Simulation summary

tetragonal perovskite BaTiO3, +1.6% uniaxial strain along [001], other dimensions held
functional: PBE
energy difference ΔE with respect to the unstrained lattice: 0.593 meV/atom
stress along the uniaxial loading direction (positive for tension): 1.188 GPa